Calculated properties

hafnium tantalum carbide HfTaC2 [#166], (10-14) surface; r2SCAN; work function 3.46 eV
W(110)/ML SnS; r2SCAN+rVV10 with HSE06 band edges (remark: the sheet didn't stay whole; this method failed a lab check: a barrier's change between two contacts, against spectra); n-type Schottky barrier height 0.752 eV; p-type Schottky barrier height 1.39 eV
Fm-3m Ag(111) on P63/mmc MgMoN2(0001); r2SCAN+rVV10 with HSE06 band edges (remark: this method failed a lab check: a barrier's change between two metals on one substrate); n-type Schottky barrier height 1.53 eV; p-type Schottky barrier height -0.254 eV
hexagonal InGaO3(0001)/chalcopyrite CuBS2(101) heterostructure; r2SCAN+rVV10 with HSE06 band edges; band offset VBM(film) − VBM(substrate) -2.58 eV; band offset CBM(film) − CBM(substrate) -2.02 eV